Simulation summary

DFT (r2SCAN) predicts that polar orthorhombic (Pca21) ZrO2 with Ge on 6.25% of the cation sites and Sn on 6.25% of the cation sites (stress-free, one quasi-random Zr28Ge2Sn2O64 cell, single domain, axis 1 the long one and 3 along the polarization as counted from fluorite) (remark: not checked against measurements; the polar phase is strongly distorted) has a piezoelectric stress constant e33 of -2.55 C/m2, a piezoelectric stress constant e31 of -3.39 C/m2, a piezoelectric stress constant e32 of -2.62 C/m2, a piezoelectric stress constant e15 of -0.56 C/m2 and a piezoelectric stress constant e24 of 0.88 C/m2.
r²SCAN+rVV10 gives the reaction Zn-O + H2 → Zn-H + H-O of one molecule with one Zn-O bond in amorphous Zn2SiO4 (at one 2.07 Å bond picked as typical, with the attacked Zn bonded to 5 O, and the leaving O to 1 Si and 3 Zn at angles of 96°, 117° and 121° to the bond) (remark: a learned potential made the glass; reducing the cations instead may be far more favourable; a higher saddle may lie on the way) a ΔZPE‡ relative to the separated gas molecule and glass host of 0.20 eV.
HSE06-D3(BJ)//r²SCAN+rVV10 gives the reaction O-SnI3* + H2O → O-SnI2(OH)* + HI (co-reactant's ligand exchange; following O-H* + SnI4 → O-SnI3* + HI; the grafted Sn is bonded to one O and one OH of the surface) on hydroxylated rutile SnO2(110), with 4.7 terminal OH and 4.7 bridging OH per nm² (1.29 nm² cell) (remark: sensitive to the slab's thickness; the saddle may be that of another motion) a calculated thin-slab band gap with surface states for the activated complex of 1.69 eV.
harmonic transition-state theory on r²SCAN+rVV10//rev-vdW-DF2 gives the surface reaction Al(N(CH3)2)2(ads) + Ti(CH3)Cl3(ads) → Al(N(CH3)2)2Cl(ads) + Ti(CH3)Cl2(ads) on Al-terminated Al3Ti(110) (remark: the same calculation in rev-vdW-DF2 missed its lab check on barriers) a log10 of the forward rate constant in site⁻¹ s⁻¹ at 200 °C and unit coverages of 5.0, a log10 of the forward rate constant in site⁻¹ s⁻¹ at 300 °C and unit coverages of 6.3 and a log10 of the forward rate constant in site⁻¹ s⁻¹ at 400 °C and unit coverages of 7.3.